Computed values

## an O vacancy with added N near the interface of amorphous SiO2 on amorphous InGaZnO4 (model 2), 1.8 Å into the amorphous SiO2 from interface 2
HSE06 hybrid DFT results
remark: one site in one model
net spin magnetic moment in charge state +2: 1 Bohr magnetons
distance from the N atom to its nearest bonded neighbor, O, in the +2 charge state: 1.336 Å
intrinsic atomic orbital (IAO) partial charge of N in charge state +2: -0.34 e
largest Hirshfeld atomic magnetic moment, on N, in charge state +2: 0.59 Bohr magnetons

## Si vacancy near the interface of SiO2 on 4H-SiC(11-20), 5.3 Å inside the 4H-SiC as measured from interface 2, site with 4 bonds to C
HSE06 hybrid DFT results
remark: one site in one model
net spin magnetic moment in charge state -1: 3 Bohr magnetons
minimum C–C distance across the vacancy (q = -1): 3.31 Å
largest Hirshfeld atomic magnetic moment, on C, in charge state -1: 0.50 Bohr magnetons

## interstitial hydrogen close to the interface of SiO2 with the (001) face of silicon (model 2), 1.9 Å on the Si side of interface 2, coordinated by 2 Si at charge +1 and by 1 Si at charge -1
HSE06 hybrid DFT results
remark: one site in one model
net spin magnetic moment in charge state 0: 1 Bohr magnetons
distance from the H atom to its nearest bonded neighbor, Si, in the 0 charge state: 1.493 Å
intrinsic atomic orbital (IAO) partial charge of H in charge state 0: -0.12 e
largest Hirshfeld atomic magnetic moment, on Si, in charge state 0: 0.45 Bohr magnetons